{"formula": "Sc5AlN6", "sg": "Cmmm, No. 65", "xc": "HSE06", "theoretical band gap [eV]": 1.17}